DFT results

Within GGA-PBE, a freestanding sheet of GeSe2 (on the lattice of TiSe2) is found to have a work function of 5.36 eV.
A freestanding sheet of HfZrTiSe6 (-1.2% biaxial strain in its plane) was studied in GGA-PBE (remark: doubtful), where its work function equals 5.27 eV.
A freestanding sheet of MnFeP2Se6 was studied in r²SCAN, where its work function equals 5.06 eV.
Within rev-vdW-DF2, a freestanding sheet of Re2VS4Se2 (+2% biaxial strain in its plane) (remark: doubtful) is found to have a work function of 4.22 eV.
A freestanding sheet of FeSe was studied in r²SCAN (remark: doubtful), where its work function equals 4.49 eV.
A sheet of SbVN2Cl2 (+0.8% biaxial strain in its plane) was studied in DFT-LDA, where its work function equals 5.91 eV.
A freestanding sheet of TaSe2 was studied in r²SCAN, where its work function equals 5.52 eV.
Within r²SCAN+D3(BJ), a freestanding sheet of LaBr2 is found to have a work function of 4.04 eV.
Within GGA-PBE, a freestanding sheet of MnGaAlS4 (on the lattice of MnGaAlSe4) (remark: doubtful) is found to have a work function of 3.95 eV.
A freestanding sheet of MoTiSe3Te (on the lattice of ZrTiSe3Te) was studied in WC (remark: doubtful), where its work function equals 5.05 eV.
Within rev-vdW-DF2, a sheet of NbSe2 is found to have a work function of 5.73 eV.
Within DFT-LDA, a sheet of MoSSe (remark: doubtful) is found to have a work function of 5.26 eV.
Within DFT-LDA, a sheet of HfVS3Se (remark: doubtful) is found to have a work function of 5.58 eV.
A freestanding sheet of NbSn3S8 was studied in r²SCAN, where its work function equals 5.98 eV.
A freestanding sheet of SbGaSe2Te was studied in GGA-PBEsol, where its work function equals 5.41 eV.
A freestanding sheet of MoSeTe (+1.5% biaxial strain in its plane) was studied in GGA-PBEsol, where its work function equals 4.71 eV.